Computed values

MgZn2S3 in P3m1 was studied in PET-OMAD-S (machine-learned potential), where its average volume per atom equals 20.3 Å³ per atom.

Within BLYP, CaAuCuGe<sub>2</sub> in #119 is found to have an average volume per atom of 20.9 Å³ per atom.

Au3SbSeTe3 in R3m was studied in HSE06, where its average volume per atom equals 26.5 Å³ per atom.

MgCu₂SiTe₄ in I4̄, tetragonal was studied in r²SCAN, where its average volume per atom equals 27.8 Å³ per atom.